Computed values

r²SCAN shifted to the HSE06 gap gives Sr2OsO5(OH) in P1, triclinic a refractive index at long wavelengths of 2.15, an electronic permittivity of 4.63, a refractive index at 589 nm of 2.29, a birefringence at long wavelengths of 0.202, a birefringence at 589 nm of 0.143 and an onset of direct absorption at 1 per μm of 1.70 eV. r²SCAN+rVV10 shifted to the HSE06 gap predicts that HgCd2Se3 in Cc, monoclinic has a refractive index at long wavelengths of 2.74, an electronic permittivity of 7.52, a refractive index at 589 nm of 2.82, a birefringence at long wavelengths of 0.011, a birefringence at 589 nm of 0.020 and an onset of direct absorption at 1 per μm of 0.96 eV. r²SCAN+U shifted to the HSE06 gap predicts that Fr2RbCeCl6 in Fm-3m, cubic has a refractive index at long wavelengths of 1.55, an electronic permittivity of 2.41, a refractive index at 589 nm of 1.57, a Abbe number of 57, an onset of direct absorption at 1 per μm of 5.64 eV and a calculated onset above band gap of 1.31 eV. r²SCAN+rVV10 shifted to the HSE06 gap gives Ba4Bi2O in P21/m, monoclinic a refractive index at long wavelengths of 3.05, an electronic permittivity of 9.32, a refractive index at 589 nm of 3.98, a birefringence at long wavelengths of 0.105, a birefringence at 589 nm of 0.631 and an onset of direct absorption at 1 per μm of 1.23 eV. r²SCAN shifted to the HSE06 gap predicts that Li2Tl3NpF9 in P-3m1, trigonal has a refractive index at long wavelengths of 1.73, an electronic permittivity of 2.98, a refractive index at 589 nm of 1.75, a birefringence at long wavelengths of 0.021, a birefringence at 589 nm of 0.022 and a Abbe number of 46. r²SCAN shifted to the HSE06 gap predicts that CuCrHfS4 in Imma, orthorhombic has a refractive index at long wavelengths of 3.11, an electronic permittivity of 9.66, a refractive index at 589 nm of 3.63, a birefringence at long wavelengths of 0.110, a birefringence at 589 nm of 0.456 and an onset of direct absorption at 1 per μm of 1.17 eV. r²SCAN shifted to the HSE06 gap predicts that Na2PdIrF8 in P-1, triclinic has a refractive index at long wavelengths of 1.64, an electronic permittivity of 2.68, a refractive index at 589 nm of 1.70, a birefringence at long wavelengths of 0.179, a birefringence at 589 nm of 0.232 and an onset of direct absorption at 1 per μm of 2.32 eV. r²SCAN shifted to the HSE06 gap gives ordered ZnSe0.2S0.8 in P3m1, trigonal a refractive index at long wavelengths of 2.32, an electronic permittivity of 5.39, a refractive index at 589 nm of 2.42, a birefringence at long wavelengths of 0.020, a birefringence at 589 nm of 0.021 and an onset of direct absorption at 1 per μm of 3.10 eV. r²SCAN+rVV10 shifted to the HSE06 gap predicts that RbNaIrBr6 in P312, trigonal has a refractive index at long wavelengths of 2.07, an electronic permittivity of 4.29, a refractive index at 589 nm of 1.82, a birefringence at long wavelengths of 0.138, a birefringence at 589 nm of 0.446 and an onset of direct absorption at 1 per μm of 1.24 eV. r²SCAN shifted to the HSE06 gap with spin–orbit coupling predicts that Li3Y2ScTe6 in C2/m has a refractive index at long wavelengths of 2.81, an electronic permittivity of 7.90, a refractive index at 589 nm of 3.45, a birefringence at long wavelengths of 0.162, a birefringence at 589 nm of 0.474 and an onset of direct absorption at 1 per μm of 2.03 eV. r²SCAN+rVV10 shifted to the HSE06 gap predicts that HgAl2Te3S in P1, triclinic has a refractive index at long wavelengths of 2.74, an electronic permittivity of 7.51, a refractive index at 589 nm of 3.19, a birefringence at long wavelengths of 0.168, a birefringence at 589 nm of 0.459 and an onset of direct absorption at 1 per μm of 2.11 eV. r²SCAN+rVV10 shifted to the HSE06 gap gives K2AgCeCl8 in P-1 a refractive index at long wavelengths of 1.88, an electronic permittivity of 3.52, a refractive index at 589 nm of 2.02, a birefringence at long wavelengths of 0.198, a birefringence at 589 nm of 0.631 and an onset of direct absorption at 1 per μm of 1.66 eV. r²SCAN+rVV10 shifted to the HSE06 gap gives NaTlGa2Cl8 in R-3, rhombohedral a refractive index at long wavelengths of 1.77, an electronic permittivity of 3.12, a refractive index at 589 nm of 1.79, a birefringence at long wavelengths of 0.006, a birefringence at 589 nm of 0.007 and a Abbe number of 39. r²SCAN shifted to the HSE06 gap gives Cs4ZnGe2O7 in P-1, triclinic a refractive index at long wavelengths of 1.67, an electronic permittivity of 2.80, a refractive index at 589 nm of 1.70, a birefringence at long wavelengths of 0.036, a birefringence at 589 nm of 0.039 and a Abbe number of 42. r²SCAN shifted to the HSE06 gap gives GdMg2MnH8 in P-3m1, trigonal a refractive index at long wavelengths of 2.40, an electronic permittivity of 5.76, a refractive index at 589 nm of 2.60, a birefringence at long wavelengths of 0.215, a birefringence at 589 nm of 0.293 and an onset of direct absorption at 1 per μm of 2.49 eV. Experimentally, NdPO4 (P21/c) has a refractive index of 1.793 (monazite, at 589 nm, least principal value, natural mineral). r²SCAN shifted to the HSE06 gap gives monazite neodymium phosphate a refractive index at long wavelengths of 1.78, an electronic permittivity of 3.17, a refractive index at 589 nm of 1.80, a birefringence at long wavelengths of 0.051, a birefringence at 589 nm of 0.054 and a Abbe number of 66. Experimentally, CdI2 (phase not stated) has a refractive index of 2.7 (at 600 nm), an electronic permittivity of 4.3 (along c, infrared reflectivity) and a size of the birefringence of 0.2 (single crystal, at 650 nm, approximate, uniaxial negative). r²SCAN shifted to the HSE06 gap with spin–orbit coupling predicts that 8H polytype of cadmium iodide in P3m1, trigonal has a refractive index at long wavelengths of 2.24, an electronic permittivity of 5.01, a refractive index at 589 nm of 2.35, a birefringence at long wavelengths of 0.033, a birefringence at 589 nm of 0.035 and a Abbe number of 14. r²SCAN+rVV10 shifted to the HSE06 gap gives RbSb2F7 in P21/c, monoclinic a refractive index at long wavelengths of 1.63, an electronic permittivity of 2.64, a refractive index at 589 nm of 1.65, a birefringence at long wavelengths of 0.043, a birefringence at 589 nm of 0.047 and a Abbe number of 39. r²SCAN+rVV10 shifted to the HSE06 gap predicts that Cs2AuH in Cmcm has a refractive index at long wavelengths of 2.38, an electronic permittivity of 5.67, a refractive index at 589 nm of 2.44, a birefringence at long wavelengths of 0.528, a birefringence at 589 nm of 0.384 and an onset of direct absorption at 1 per μm of 1.34 eV. r²SCAN shifted to the HSE06 gap predicts that Fr3(B12H12)Cl in R-3m, rhombohedral has a refractive index at long wavelengths of 1.76, an electronic permittivity of 3.10, a refractive index at 589 nm of 1.78, a birefringence at long wavelengths of 0.003, a birefringence at 589 nm of 0.003 and a Abbe number of 44. r²SCAN+U shifted to the HSE06 gap predicts that NaMnAlF6 in P-31c, trigonal has a refractive index at long wavelengths of 1.41, an electronic permittivity of 1.99, a refractive index at 589 nm of 1.42, a birefringence at long wavelengths of 0.010, a birefringence at 589 nm of 0.011 and a Abbe number of 100. r²SCAN+rVV10 shifted to the HSE06 gap gives RbLi2Br3 in Immm, orthorhombic a refractive index at long wavelengths of 1.71, an electronic permittivity of 2.93, a refractive index at 589 nm of 1.74, a birefringence at long wavelengths of 0.016, a birefringence at 589 nm of 0.019 and a Abbe number of 39. r²SCAN+rVV10 shifted to the HSE06 gap gives C12H12N10NiO4S2 in P-1, triclinic a refractive index at long wavelengths of 1.80, an electronic permittivity of 3.24, a refractive index at 589 nm of 1.85, a birefringence at long wavelengths of 0.551, a birefringence at 589 nm of 0.612 and a Abbe number of 23. r²SCAN shifted to the HSE06 gap with spin–orbit coupling predicts that LaBi3S6 in P21/m has a refractive index at long wavelengths of 3.24, an electronic permittivity of 10.5, a refractive index at 589 nm of 3.98, a birefringence at long wavelengths of 0.085, a birefringence at 589 nm of 0.227 and an onset of direct absorption at 1 per μm of 1.53 eV. r²SCAN shifted to the HSE06 gap predicts that K2MgV2O7 in P42/mnm has a refractive index at long wavelengths of 1.75, an electronic permittivity of 3.07, a refractive index at 589 nm of 1.79, a birefringence at long wavelengths of 0.054, a birefringence at 589 nm of 0.055 and a Abbe number of 29. r²SCAN+rVV10 shifted to the HSE06 gap gives Rb2TlBr5 in I4mm, tetragonal a refractive index at long wavelengths of 1.90, an electronic permittivity of 3.59, a refractive index at 589 nm of 2.07, a birefringence at long wavelengths of 0.145, a birefringence at 589 nm of 0.248 and an onset of direct absorption at 1 per μm of 2.38 eV. r²SCAN+rVV10 shifted to the HSE06 gap predicts that Cs6InAs3 in P21/m, monoclinic has a refractive index at long wavelengths of 2.66, an electronic permittivity of 7.06, a refractive index at 589 nm of 3.31, a birefringence at long wavelengths of 0.356, a birefringence at 589 nm of 0.804 and an onset of direct absorption at 1 per μm of 1.60 eV. r²SCAN shifted to the HSE06 gap with spin–orbit coupling gives Cs2(OH)At in P21/m, monoclinic a refractive index at long wavelengths of 1.77, an electronic permittivity of 3.12, a refractive index at 589 nm of 1.82, a birefringence at long wavelengths of 0.017, a birefringence at 589 nm of 0.015 and a Abbe number of 19. r²SCAN+rVV10 shifted to the HSE06 gap gives ordered Rb1.5Li0.5PuS3 in C2/m, monoclinic a refractive index at long wavelengths of 2.30, an electronic permittivity of 5.30, a refractive index at 589 nm of 2.71, a birefringence at long wavelengths of 0.294, a birefringence at 589 nm of 0.759 and an onset of direct absorption at 1 per μm of 1.85 eV. r²SCAN+rVV10 shifted to the HSE06 gap predicts that Pb3Te2Cl2 in C2/m, monoclinic has a refractive index at long wavelengths of 3.09, an electronic permittivity of 9.55, a refractive index at 589 nm of 4.12, a birefringence at long wavelengths of 0.708, a birefringence at 589 nm of 2.072 and an onset of direct absorption at 1 per μm of 1.81 eV. r²SCAN+rVV10 shifted to the HSE06 gap gives NaLa2InSe4 in P2/m, monoclinic a refractive index at long wavelengths of 2.64, an electronic permittivity of 6.98, a refractive index at 589 nm of 3.01, a birefringence at long wavelengths of 0.042, a birefringence at 589 nm of 0.019 and an onset of direct absorption at 1 per μm of 2.09 eV. r²SCAN+U shifted to the HSE06 gap predicts that Mg6CrO8 in Fm-3m, cubic has a refractive index at long wavelengths of 1.83, an electronic permittivity of 3.33, a refractive index at 589 nm of 1.88, a Abbe number of 17, an onset of direct absorption at 1 per μm of 2.90 eV and a calculated onset above band gap of 0.06 eV.